{"compound": "La2Cl5At", "space_group": "Pm", "system": "neutral Cl vacancy (site 5 of 5), 32-atom cell", "method": "r²SCAN", "net spin moment of the cell [μB]": 1, "largest spin moment on one atom [μB]": 0.167}
{"compound": "Sr2SnO4", "space_group": "Cmce", "system": "In substituting for Sn, 1 in 4", "method": "WC", "net spin moment of the cell [μB]": 0.999, "largest spin moment on one atom [μB]": 0.174}
{"compound": "Sr4N2HBr", "space_group": "R-3m", "system": "neutral H vacancy defect (Vac_H), 32-atom supercell", "method": "BLYP+D3", "remark": "doubtful: a missing or small moment may come from starting with too little spin, or none", "net spin moment of the cell [μB]": 0.000, "largest spin moment on one atom [μB]": 0.000}
{"compound": "TiN3Cl3", "space_group": "P-1", "system": "Te substituting for Cl (site 2 of 3), 1 in 12", "method": "LDA", "net spin moment of the cell [μB]": 1, "largest spin moment on one atom [μB]": 0.960}
{"compound": "fluorite CaF2", "system": "W substitutional on Ca (W_Ca), 1 in every 8 substituted", "method": "PBEsol", "net spin moment of the cell [μB]": 4}
{"compound": "Cs2NaTlF6", "space_group": "Fm-3m", "system": "neutral Cs vacancy defect (Vac_Cs), 40-atom supercell", "method": "PBEsol", "net spin moment of the cell [μB]": 1, "largest spin moment on one atom [μB]": 0.041}
{"compound": "Ba3NiN2O", "space_group": "P4/mmm", "system": "As substitutional on O (As_O), 1 in every 4 substituted", "method": "r²SCAN", "net spin moment of the cell [μB]": 7, "largest spin moment on one atom [μB]": 0.991}
{"compound": "Mg3Zn3S4Se2", "space_group": "P3m1", "system": "P substitutional on S (P_S) (site 3 of 4), 6.25% P doping", "method": "r²SCAN", "remark": "doubtful: the moment doesn't fit the electron count, so bands are partly filled on this k-mesh", "net spin moment of the cell [μB]": 0.796, "largest spin moment on one atom [μB]": 0.268}
{"compound": "SrTiF6", "space_group": "Fm-3m", "system": "In substituting for Ti, 1 in 4", "method": "revTPSS", "net spin moment of the cell [μB]": 0.991, "largest spin moment on one atom [μB]": 0.108}
{"compound": "Ag3PSe4", "space_group": "Pmn21", "system": "Fe substitutional on P (Fe_P), 1 in every 4 substituted", "method": "r²SCAN", "net spin moment of the cell [μB]": 3.018, "largest spin moment on one atom [μB]": 3.112}
{"compound": "cubic perovskite MgTlF3", "system": "Zn substitutional on Tl (Zn_Tl), 1 in every 8 substituted", "method": "PBEsol", "net spin moment of the cell [μB]": 1, "largest spin moment on one atom [μB]": 0.335}
{"compound": "NiSe2O5", "space_group": "C2/c", "system": "neutral O vacancy defect (Vac_O) (site 1 of 3), 32-atom supercell", "method": "PBEsol", "net spin moment of the cell [μB]": 0.000, "largest spin moment on one atom [μB]": 1.535}
{"compound": "In2S2Se", "space_group": "I41md", "system": "P substitutional on S (P_S), 1 in every 16 substituted", "method": "PBEsol", "net spin moment of the cell [μB]": 1, "largest spin moment on one atom [μB]": 0.379}
{"compound": "KInP", "space_group": "C2/m", "system": "neutral In vacancy defect (Vac_In), 36-atom supercell", "method": "PBEsol", "remark": "doubtful", "net spin moment of the cell [μB]": 0.476, "largest spin moment on one atom [μB]": 0.111}
{"compound": "beta-GaSe", "system": "Ir substitutional on Ga (Ir_Ga), 1 in every 16 substituted", "method": "DD-PBE0", "remark": "doubtful", "net spin moment of the cell [μB]": 0.500, "largest spin moment on one atom [μB]": 0.258}
{"compound": "In7GaTe4Se4", "space_group": "Pm", "system": "Bi substitutional on Te (Bi_Te) (site 1 of 4), 1 in every 8 substituted", "method": "LDA", "remark": "doubtful", "net spin moment of the cell [μB]": 0.486, "largest spin moment on one atom [μB]": 0.239}
{"compound": "CsKS", "space_group": "P4/nmm", "system": "neutral K vacancy defect (Vac_K), 24-atom supercell", "method": "PBEsol", "remark": "doubtful: the moment doesn't fit the electron count, so bands are partly filled on this k-mesh", "net spin moment of the cell [μB]": 0.872, "largest spin moment on one atom [μB]": 0.126}
{"compound": "alpha-Na2Cr2O7", "space_group": "P-1", "system": "Cl substitutional on O (Cl_O) (site 1 of 7), 1 in every 28 substituted", "method": "PBEsol", "remark": "doubtful: it relaxed to a cell whose proportions differ from the given one's by over 8%", "net spin moment of the cell [μB]": 1, "largest spin moment on one atom [μB]": 0.653}
{"compound": "MnC2N2S2", "space_group": "P-1", "system": "neutral N on the C site (N_C), 28-atom supercell", "method": "LDA", "net spin moment of the cell [μB]": 1, "largest spin moment on one atom [μB]": 4.351}
{"compound": "BaSrAg2Sb2", "space_group": "P-3m1", "system": "neutral Sb vacancy defect (Vac_Sb), 24-atom supercell", "method": "r²SCAN", "remark": "doubtful: the moment doesn't fit the electron count, so bands are partly filled on this k-mesh", "net spin moment of the cell [μB]": 0.555, "largest spin moment on one atom [μB]": 0.027}
{"compound": "ZnSe", "space_group": "Cm", "system": "Cu substituting for Zn (site 3 of 6), 1 in 18", "method": "LDA", "remark": "doubtful", "net spin moment of the cell [μB]": 0.331, "largest spin moment on one atom [μB]": 0.095}
{"compound": "TiVO4", "space_group": "Pca21", "system": "Cr substitutional on vanadium (Cr_V), 12.5% Cr doping", "method": "mBEEF", "net spin moment of the cell [μB]": 9, "largest spin moment on one atom [μB]": 2.840}
{"compound": "Al2O3", "space_group": "P63/mmc", "system": "neutral Al vacancy defect (Vac_Al) (5-fold site), 40-atom supercell", "method": "r2SCAN+D3(BJ)", "net spin moment of the cell [μB]": 3, "largest spin moment on one atom [μB]": 0.459}
{"compound": "IrCo", "space_group": "I41/amd", "system": "neutral Ir vacancy, 36-atom cell", "method": "PBEsol", "remark": "doubtful", "net spin moment of the cell [μB]": 17.79}